First-principles data

HSE06 on r2SCAN geometries predicts that an In atom (neighbours O at 2.08, 2.13, 2.13, 2.14 and 2.26 Å; nearest metal Zn at 3.15 Å; 5.05 Å from the defect) at an O vacancy holding one H (charge 0; as H on metal; the missing O was bonded to 2 In and 1 Zn; nearest metals In at 1.9 Å, Zn at 2.0 Å, In at 2.5 Å, Ga at 3.3 Å and In at 3.5 Å) in amorphous In-Ga-Zn oxide (In:Ga:Zn = 3:1:1) (remark: a learned potential made the glass; it may ionize in a larger cell; this form is never the stable one in HSE06) has a net s spin on the atom (in its PAW sphere) of 0.003 electrons, a net p spin on the atom (in its PAW sphere) of 0.001 electrons and a net d spin on the atom (in its PAW sphere) of 0.000 electrons.
PBE0-D3(BJ) on r2SCAN+rVV10 geometries gives the reaction Si-CH3 + CH3OH → Si-OCH3 + CH4 of one molecule with one Si-CH3 bond in organosilicate glass (SiCOH) with CH3/Si = 1 (Si22C22O33H66 model) (for one representative 1.84 Å Si–C bond, attacked Si coordinated by 3 O and 1 C, leaving C by 3 H and 1 Si, at 110°, 111° and 113° to the breaking bond) (remark: the glass is a bond-switching model) a calculated gap of the cell at Γ (before the molecule comes) of 7.66 eV, a calculated gap of the cell at Γ (with the molecule beside it, before it reacts) of 7.30 eV, a calculated gap of the cell at Γ (at the transition state) of 6.76 eV and a calculated gap of the cell at Γ (in the product) of 7.69 eV.
GGA-PBEsol predicts that a 6-atom Co cluster on the bare α-MoO3(010) surface (lowest-energy isomer identified, without surface reaction) (remark: the same calculation in r2SCAN+rVV10 missed its lab check; may include a change of the surface itself; an atom lies within the surface) has an energy per atom relative to the bulk metal of 1.26 eV, a binding energy per atom against free atoms (positive if bound) of 4.56 eV, an energy to split into adsorbed clusters of 4 and 2 atoms of -0.65 eV and an energy to split into adsorbed clusters of 3 and 3 atoms of -0.45 eV.
r²SCAN gives a Mg_Rh center in cubic rhodium aluminide (No. 221) a Bader charge of Mg of 1.58 e, a magnetic moment of Mg of 0 μB, a relaxation volume of 5.8 Å³, a shortest Mg-Al distance of 2.66 Å and a shortest Mg-Rh distance of 2.95 Å.
GGA-PBEsol predicts that Sn diffusing interstitially in cubic scandium sesquioxide (path: the lowest for long-range travel, charge +4) (remark: a rival form or path lies close; not checked against measurements) has a lowest principal value of the saddle's elastic dipole less the ground state's orientation average (positive if it expands the crystal) of 4.8 eV, a middle principal value of the saddle's elastic dipole less the ground state's orientation average (positive if it expands the crystal) of 10.7 eV and a highest principal value of the saddle's elastic dipole less the ground state's orientation average (positive if it expands the crystal) of 15.0 eV.
GGA-PBEsol gives Ce-substituted wurtzite Zn0.67Mg0.33O (cation-site fraction 2.08%) with compensating cation vacancies (cation-site fraction 2.08%) (0 GPa, one Zn30Mg16CeO48 quasirandom supercell, spatially uniform +P to −P switching through P6_3/mmc) (remark: not checked against measurements; probably an upper bound) a switching barrier of 61.0 meV per formula unit.
DD-PBE0 on HSE06 geometries gives the (Mg_C–Ge_C) defect complex in cubic diamond (carbon) (charge +1, spin 1/2, about Cs symmetry, nucleus: C with 3 C at 1.51 to 1.53 Å and 1 Ge at 1.85 Å, 4.26 Å from the atom with the most spin) an isotropic ¹³C hyperfine coupling a of 19.5 MHz, an axial ¹³C hyperfine coupling b (A∥ = a + 2b) of 11.0 MHz and a net spin on the atom (in its Voronoi cell) of 0.086 electrons.
r²SCAN predicts that an Ag_i center in alpha-aluminium trifluoride (No. 167) (remark: the guest may have taken a host atom's site) has a Bader charge of the Ag atom (defect charge -1) of -0.53 e.
HSE06 ΔSCF on r2SCAN+rVV10 geometries gives an N atom (in C16H40N4Ta, which has no bond to the surface; bonded to 2 C and Ta; one of 2 alike) of reacted Ta(NtBu)(NEt2)3 (turned into C16H40N4Ta (with H from the slab, with no bond to the surface)) on β-Si3N4(0001) with 6.0 OH and 6.0 NH per nm² (coverage 0.67 per nm²) (remark: not checked against measurements; the surface is metastable, as it has a lower form; other products may be lower) a core-level N 1s binding-energy shift (relative to N bonded to 2 C and Ta in gaseous Ta(NtBu)(NEt2)3) of 1.16 eV.
RPBE gives Cu-for-Si substitution at the (111) twin interface in MnP-type NiSi (1.14 nm² per solute atom) (remark: not checked against measurements; the cut leaves faces that lie above the crystal's plain ones) a Rice-Wang change in the work of separation per solute atom (negative if embrittling) (solute left where the cleavage finds it) of -0.23 eV.
r²SCAN gives an O atom (bonded to 3 Ga; 3.57 Å from the defect) at an O vacancy (charge 0; the missing O was bonded to 1 Ga and 2 Zn; nearest metals Ga at 1.5 Å, Zn at 1.6 Å, Zn at 2.5 Å, Ga at 3.2 Å and Ga at 3.5 Å) in amorphous GaZnO_x (Ga/Zn = 5/1) (remark: not checked against measurements; a learned potential made the glass; with the core hole its sign may differ) an initial-state O 1s binding-energy shift (relative to its element's mean in the defect-free film) of 0.21 eV and an initial-state O 1s binding-energy shift (relative to the same atom without the defect) of 0.03 eV.
HSE predicts that substitutional N on the O site near the interface of SiO2 on the polar faces of GaN (interface 1 between GaN (Ga face, (0001)) and amorphous SiO2, 0.7 Å into the SiO2, mixed site with 2 Ga and 1 Si neighbours) (remark: one site in one model) has a net spin moment (charge state +1) of 0.00 μB, a length of the N atom's shortest bond, to N (charge state +1) of 1.643 Å and an intrinsic atomic orbital (IAO) charge of the N atom (charge state +1) of -0.65 e.